DFT results

skutterudite nickel triphosphide by r2SCAN => TCR at 300 K 0.45 % per K, volume resistivity at 77 K 4.0 micro-ohm cm, electrical resistivity ρ at 300 K of a 8 nm wire oriented along the most favourable of the three axes 87 micro-ohm cm, current-weighted MFP at 300 K 3.7 nm, Drude relaxation time at 300 K 10 fs, electronic thermal conductivity κ_e at 300 K estimated using the Wiedemann-Franz law 11 W/mK
Cu3AsS4 in P-43m by r2SCAN => TCR at 300 K 0.37 % per K, volume resistivity at 77 K 10 micro-ohm cm, electrical resistivity ρ at 300 K of a 8 nm wire oriented along the most favourable of the three axes 120 micro-ohm cm, current-weighted MFP at 300 K 6.0 nm, Drude relaxation time at 300 K 15 fs, electronic thermal conductivity κ_e at 300 K estimated using the Wiedemann-Franz law 10 W/mK
ordered Ta₀.₅Nb₀.₅Mn in P4/mmm by r2SCAN => TCR at 300 K 0.39 % per K, volume resistivity at 77 K 0.50 micro-ohm cm, electrical resistivity ρ at 300 K of a 8 nm wire oriented along the most favourable of the three axes 23 micro-ohm cm, current-weighted MFP at 300 K 34 nm, Drude relaxation time at 300 K 41 fs, electronic thermal conductivity κ_e at 300 K estimated using the Wiedemann-Franz law 150 W/mK
TaPt3 in Pmmn by PBEsol with spin–orbit coupling => TCR at 300 K 0.35 % per K, volume resistivity at 77 K 8.1 micro-ohm cm, electrical resistivity ρ at 300 K of a 8 nm wire oriented along the most favourable of the three axes 48 micro-ohm cm, current-weighted MFP at 300 K 4.9 nm, Drude relaxation time at 300 K 11 fs, electronic thermal conductivity κ_e at 300 K estimated using the Wiedemann-Franz law 16 W/mK
Ir₃Cu in R-3m by r2SCAN => TCR at 300 K 0.36 % per K, volume resistivity at 77 K 1.0 micro-ohm cm, electrical resistivity ρ at 300 K of a 8 nm wire oriented along the most favourable of the three axes 11 micro-ohm cm, current-weighted MFP at 300 K 9.7 nm, Drude relaxation time at 300 K 12 fs, electronic thermal conductivity κ_e at 300 K estimated using the Wiedemann-Franz law 110 W/mK
scandium monoxide (ScO) in Pmmn by r2SCAN => TCR at 300 K 0.44 % per K, volume resistivity at 77 K 2.9 micro-ohm cm, electrical resistivity ρ at 300 K of a 8 nm wire oriented along the most favourable of the three axes 49 micro-ohm cm, current-weighted MFP at 300 K 8.7 nm, Drude relaxation time at 300 K 22 fs, electronic thermal conductivity κ_e at 300 K estimated using the Wiedemann-Franz law 18 W/mK
HfGeSe in P4/nmm by PBEsol with spin–orbit coupling => TCR at 300 K 0.37 % per K, volume resistivity at 77 K 3.7 micro-ohm cm, electrical resistivity ρ at 300 K of a 8 nm wire oriented along the most favourable of the three axes 69 micro-ohm cm, current-weighted MFP at 300 K 19 nm, Drude relaxation time at 300 K 31 fs, electronic thermal conductivity κ_e at 300 K estimated using the Wiedemann-Franz law 28 W/mK
BaCaAg4 in P6/mmm by r2SCAN => TCR at 300 K 0.34 % per K, volume resistivity at 77 K 3.1 micro-ohm cm, electrical resistivity ρ at 300 K of a 8 nm wire oriented along the most favourable of the three axes 24 micro-ohm cm, current-weighted MFP at 300 K 16 nm, Drude relaxation time at 300 K 20 fs, electronic thermal conductivity κ_e at 300 K estimated using the Wiedemann-Franz law 53 W/mK
Sc5Ge4 in Pnma by PBEsol => TCR at 300 K 0.36 % per K, volume resistivity at 77 K 26 micro-ohm cm, electrical resistivity ρ at 300 K of a 8 nm wire oriented along the most favourable of the three axes 120 micro-ohm cm, current-weighted MFP at 300 K 2.5 nm, Drude relaxation time at 300 K 10 fs, electronic thermal conductivity κ_e at 300 K estimated using the Wiedemann-Franz law 4.6 W/mK
HfGeS in P4/nmm by r2SCAN => TCR at 300 K 0.37 % per K, volume resistivity at 77 K 2.8 micro-ohm cm, electrical resistivity ρ at 300 K of a 8 nm wire oriented along the most favourable of the three axes 55 micro-ohm cm, current-weighted MFP at 300 K 19 nm, Drude relaxation time at 300 K 24 fs, electronic thermal conductivity κ_e at 300 K estimated using the Wiedemann-Franz law 34 W/mK
CsCl-type TmCd by r2SCAN => TCR at 300 K 0.34 % per K, volume resistivity at 77 K 4.3 micro-ohm cm, electrical resistivity ρ at 300 K of a 8 nm wire oriented along the most favourable of the three axes 31 micro-ohm cm, current-weighted MFP at 300 K 6.1 nm, Drude relaxation time at 300 K 10 fs, electronic thermal conductivity κ_e at 300 K estimated using the Wiedemann-Franz law 35 W/mK
SnNb₃S₆ in P6₃22 by r2SCAN => TCR at 300 K 0.38 % per K, volume resistivity at 77 K 9.2 micro-ohm cm, electrical resistivity ρ at 300 K of a 8 nm wire oriented along the most favourable of the three axes 73 micro-ohm cm, current-weighted MFP at 300 K 5.0 nm, Drude relaxation time at 300 K 13 fs, electronic thermal conductivity κ_e at 300 K estimated using the Wiedemann-Franz law 9.8 W/mK
BaNi₂Al₉ in P6/mmm by r2SCAN => TCR at 300 K 0.38 % per K, volume resistivity at 77 K 3.4 micro-ohm cm, electrical resistivity ρ at 300 K of a 8 nm wire oriented along the most favourable of the three axes 36 micro-ohm cm, current-weighted MFP at 300 K 8.6 nm, Drude relaxation time at 300 K 12 fs, electronic thermal conductivity κ_e at 300 K estimated using the Wiedemann-Franz law 29 W/mK
CaCu₄P₂ in P4₂/mnm by r2SCAN => TCR at 300 K 0.38 % per K, volume resistivity at 77 K 2.2 micro-ohm cm, electrical resistivity ρ at 300 K of a 8 nm wire oriented along the most favourable of the three axes 21 micro-ohm cm, current-weighted MFP at 300 K 20 nm, Drude relaxation time at 300 K 30 fs, electronic thermal conductivity κ_e at 300 K estimated using the Wiedemann-Franz law 43 W/mK
cubic Laves phase CaAl₂ by r2SCAN => TCR at 300 K 0.39 % per K, volume resistivity at 77 K 0.99 micro-ohm cm, electrical resistivity ρ at 300 K of a 8 nm wire oriented along the most favourable of the three axes 28 micro-ohm cm, current-weighted MFP at 300 K 12 nm, Drude relaxation time at 300 K 13 fs, electronic thermal conductivity κ_e at 300 K estimated using the Wiedemann-Franz law 73 W/mK
Pd₄Se in P-42₁c by r2SCAN => TCR at 300 K 0.35 % per K, volume resistivity at 77 K 10 micro-ohm cm, electrical resistivity ρ at 300 K of a 8 nm wire oriented along the most favourable of the three axes 70 micro-ohm cm, current-weighted MFP at 300 K 4.7 nm, Drude relaxation time at 300 K 13 fs, electronic thermal conductivity κ_e at 300 K estimated using the Wiedemann-Franz law 14 W/mK